First-principles data

According to PBE0-D3(BJ)//ωB97X-D3(BJ), the homogeneous gas reaction IrH(PF$_3$)$_4$ + Cl → Ir(PF$_3$)$_4$ + HCl (abstraction by Cl) (remark: the same calculation in ωB97M-V missed its lab check on activation energies; strong spin-orbit coupling is left out) has an activation enthalpy ΔH‡ at 298 K for the doublet pathway from isolated reactants of -55.4 kJ/mol.
According to PBE0-D3(BJ)//ωB97X-D3(BJ), the gas-phase oxidative addition NbCp(CO)3 + H2O → NbHCp(OH)(CO)3 (remark: the same calculation in ωB97M-V missed its lab check on activation energies) has a ΔH‡(298 K) relative to separated reactants on the singlet surface of 26.3 kJ/mol.